Crystal  Symmetry  System  Method  Remark  Result
tetragonal NbRuCoAl  No. 99  -  SevenNet-0 (machine-learned potential)  doubtful: it relaxed to a cell whose proportions differ from the given one's by over 8%; without LO-TO splitting  top zone-centre optical mode 314 cm-1
β-palladium hydride  -  +1.6% biaxial strain in the (001) plane, other dimensions held  r²SCAN  -  mean nearest-neighbour (NN) spacing 2.053 angstrom; minimum first-shell coordination distance d<sub>min</sub> of Pd 2.053 angstrom; maximum first-shell bond length around palladium 2.086 angstrom
monoclinic In<sub>6</sub>P<sub>5</sub>As  No. 8  +2% uniaxial strain along [001], other dimensions held  PBEsol  -  ΔE vs. the undeformed cell 3.146 meV per atom; uniaxial stress (tension positive) 2.230 GPa
tetragonal Eu<sub>3</sub>Rh<sub>4</sub>Si<sub>16</sub>  No. 139  -  PBE+U  -  V/N 18.0 Å³/atom